PbCdSeTe in R3m
functional: DFT (PBEsol)
remark: without LO-TO splitting
highest-frequency Γ mode without LO–TO splitting: 130 1/cm